DFT results

* amorphous InGaZnO<sub>4</sub>, In atom (bonded to 5 O; to 6 O without the defect; 2.35 Å from the defect) at an O vacancy holding one H (charge +1; as H on metal; the missing O was bonded to 1 In, 2 Ga and 1 Zn; nearest metals Ga at 1.9 Å, Zn at 2.1 Å, In at 2.3 Å, Ga at 2.5 Å and Ga at 2.9 Å): r2SCAN (remark: such values missed their lab check, which had only other elements; a learned potential made the glass) quadrupole coupling constant C_Q of ¹¹⁵In 328 MHz, EFG tensor asymmetry 0.20